Formula	Space group	System	Functional	Surface energy σ [J/m^2]
Mg₂Ni₃Cu (112̄6) surface	R3̄m	without spin polarization	r2SCAN	1.81
RhAl₂ (111) surface	Fm3̄m	-	r2SCAN	1.30
Hf₂NbMo₂C₄H (301̄) surface	C2/m	-	PBEsol	1.93
NaBi2Te4	R-3m	(0001) surface	r²SCAN+rVV10	0.19
YAl3N4	Cm	(010) surface	r²SCAN+rVV10	1.40
vanadium dioxyfluoride (102̄) surface	P2₁/c	-	r²SCAN+U+rVV10	0.32
Ru₄Pt₂Ga₇ (112) surface	I4/mmm	-	r2SCAN	1.46
Ba₂AlSbTe₂ (100) surface	Pnma	-	r²SCAN+rVV10	0.56